Crystal & Case & Functional & Remark & Base-10 logarithm of the per-site forward rate constant in s⁻¹ at 200 °C and unit coverages & Base-10 logarithm of the per-site forward rate constant in s⁻¹ at 300 °C and unit coverages & Base-10 logarithm of the per-site forward rate constant in s⁻¹ at 400 °C and unit coverages \\
\hline
reaction Ru(tmm)(CO)3* + O* → Ru(CH2C(CH)CH2)(CO)3* + OH* on Ru(0001) precovered with 10.1 O per nm² & 1.59 nm² cell, tmm: trimethylenemethane & harmonic transition-state theory on rev-vdW-DF2 & this method missed its lab check on clean surfaces' barriers; may be too fast, as any rise to the separated fragments isn't counted & -3.0 & -0.3 & 1.6 \\